formula  space group  system  functional  remark  result
Cu7Ru  Fm-3m  -  optB88-vdW  -  density of states within about 0.4 eV of the Fermi energy 0.707 states/eV per atom
Cd5Hf4Zn2  P2/m  -  HISS  -  density of states within about 0.4 eV of the Fermi energy 0.581 states/eV per atom
Ge2InMgPd8Pt2  I4/mmm  (001)-plane biaxial strain: +1.2%  BLYP  -  density of states within about 0.4 eV of the Fermi energy 0.545 states/eV per atom
Ta4CrFe3  P4/mmm  -  MS1  -  density of states within about 0.4 eV of the Fermi energy 0.694 states/eV per atom; spin polarisation near the Fermi level 48.68 %; maximum local spin moment 1.308 Bohr magnetons
Ga4HgInSe8  P-42m  (001)-plane biaxial strain: -1%  DFT (LDA)  doubtful: the average over energy may be far from the value at the Fermi level itself, and can even change the other way  density of states within about 0.4 eV of the Fermi energy 0.245 states/eV per atom
InPt2U  I4/mmm  -  LDA (VWN)  -  density of states within about 0.4 eV of the Fermi energy 1.762 states/eV per atom; maximum local spin moment 1.305 Bohr magnetons
Co3Ni5Si4  P3m1  -  BEEF-vdW  -  density of states within about 0.4 eV of the Fermi energy 0.676 states/eV per atom; spin polarisation near the Fermi level -5.14 %; maximum local spin moment 0.300 Bohr magnetons
Ag3Hf3Hg2MgTi3  Cmm2  -  DFT (PBEsol)  -  density of states within about 0.4 eV of the Fermi energy 0.639 states/eV per atom
HfSe2SnTe2  P3m1  at a pressure of 1.5 GPa  rev-vdW-DF2  -  density of states within about 0.4 eV of the Fermi energy 0.358 states/eV per atom
AlGa4Ir  I4/mcm  (001)-plane biaxial strain: -3.6%  WC  doubtful: the result may owe much to the strain of another method's geometry  density of states within about 0.4 eV of the Fermi energy 0.372 states/eV per atom
HgS2V  Pmc21  ferromagnetic  HISS  -  density of states within about 0.4 eV of the Fermi energy 0.129 states/eV per atom; spin polarisation near the Fermi level 57.95 %; maximum local spin moment 1.473 Bohr magnetons
Au2ZnGa3  Pn-3m  -  rSCAN  doubtful  density of states within about 0.4 eV of the Fermi energy 0.332 states/eV per atom